| crystal | space group | functional | remark | energy of mixing from CsHgBrI2 and CsHgBrCl2 in the P21/m structure [meV/atom] |
|---|---|---|---|---|
| Cs2Hg2Br2I3Cl | Pm | HSE06 | doubtful: it relaxed to a cell whose proportions differ from the given one's by over 8% | 2.473 |